Computed values

K2LiSb [F-43m]
functional: GW (G0W0 from HSE06)
calculated band gap: 2.14 eV